Simulation summary

r²SCAN gives TaSi₂C₃ (P3m1) (-2.4% biaxial strain in the (0001) plane, other dimensions held) an avg. NN distance r_NN of 1.913 Å, a minimum distance from Ta to its nearest neighbors of 2.017 Å and a longest Ta–neighbour distance in the first coordination sphere of 2.138 Å.
GGA-PBEsol predicts that Na₂SiO₃ (Cmc2₁) (+2% biaxial strain in the (010) plane, other dimensions held) has an avg. NN distance r_NN of 1.866 Å, a minimum distance from O to its nearest neighbors of 1.617 Å and a longest O–neighbour distance in the first coordination sphere of 1.699 Å.
GGA-PBE predicts that Ca6GaN5 (P63/mcm) (on the lattice of Sr6GaN5) has an avg. NN distance r_NN of 2.321 Å and a ⟨d⟩ from the Ca site to its 3 NNs of 2.531 Å.
r²SCAN predicts that LaLuO3 (C2/m) (+2% uniaxial strain along [100], other dimensions held) has an avg. NN distance r_NN of 2.275 Å, a minimum distance from La to its nearest neighbors of 2.356 Å and a longest La–neighbour distance in the first coordination sphere of 2.646 Å.
GGA-PBEsol gives a 2D slab of ordered SnS₀.₅Se₁.₅ (on the lattice of Mo2SSe3) an avg. NN distance r_NN of 2.594 Å, a geometric thickness (center to center of the outermost atoms) of 6.412 Å and a ⟨d⟩ from the Sn site to its 6 NNs of 2.680 Å.
GGA-PBEsol predicts that In2Ga3As5 (I-4m2) (+2.25% uniaxial strain along [110], other dimensions held) has an avg. NN distance r_NN of 2.519 Å, a minimum distance from Ga to its nearest neighbors of 2.491 Å and a longest Ga–neighbour distance in the first coordination sphere of 2.498 Å.
GGA-PBE gives ordered Hf₀.₅Ti₀.₅Si₂ (Amm2) (-1.5% biaxial strain in the (010) plane, other dimensions held) an avg. NN distance r_NN of 2.517 Å, a minimum distance from Si to its nearest neighbors of 2.392 Å and a longest Si–neighbour distance in the first coordination sphere of 2.778 Å.
GGA-PBE gives a 2D slab of TaTiMo₂Se₈ (tantalum titanium molybdenum selenide) an avg. NN distance r_NN of 2.554 Å, a geometric thickness (center to center of the outermost atoms) of 3.345 Å, an a-axis length of 6.781 Å, a lattice constant b of 11.86 Å and a ⟨d⟩ from the Ti site to its 6 NNs of 2.573 Å.
GGA-PBEsol gives Si₂GeN₄ (P2₁/m) (+2% uniaxial strain along [010], other dimensions held) an avg. NN distance r_NN of 1.757 Å, a minimum distance from Ge to its nearest neighbors of 1.834 Å and a longest Ge–neighbour distance in the first coordination sphere of 1.859 Å.
r²SCAN gives Y2Mg3Ag5 (Amm2) (on the lattice of Y2Mg3Cd5) an avg. NN distance r_NN of 2.837 Å and a mean first-shell distance at the Ag site of 2.872 Å.
GGA-PBEsol predicts that YGaAl₄N₆ (yttrium gallium aluminum nitride) (Cm) (+4.5% biaxial strain in the (100) plane, other dimensions held) has an avg. NN distance r_NN of 1.961 Å, a minimum distance from Ga to its nearest neighbors of 1.954 Å and a longest Ga–neighbour distance in the first coordination sphere of 2.074 Å.
GGA-PBEsol gives the Ru-Pt-Ni compound Ru₃Pt₂Ni₃ (P4mm) (on the lattice of Fe3Pt2Ni3) an avg. NN distance r_NN of 2.542 Å and a ⟨d⟩ from the Ru site to its 12 NNs of 2.591 Å.
GGA-PBE predicts that CoAsP (P2₁) (-3.6% biaxial strain in the (001) plane, other dimensions held) has an avg. NN distance r_NN of 2.220 Å, a minimum distance from P to its nearest neighbors of 2.202 Å and a longest P–neighbour distance in the first coordination sphere of 2.378 Å.
GGA-PBE predicts that LaHfNO₂ (Pmma) (on the lattice of LaTiNO2) has an avg. NN distance r_NN of 2.080 Å and a ⟨d⟩ from the Hf site to its 6 NNs of 1.997 Å.
PBE+D3(BJ) gives SnHfS2Se2 (P-3m1) (on the lattice of SnPtS2Se2) an avg. NN distance r_NN of 2.612 Å and a ⟨d⟩ from the Hf site to its 6 NNs of 2.648 Å.
r²SCAN gives InAl₂As₂Bi (P3m1) (on the lattice of InAl2As2Sb) an avg. NN distance r_NN of 2.541 Å and a ⟨d⟩ from the Bi site to its 4 NNs of 2.745 Å.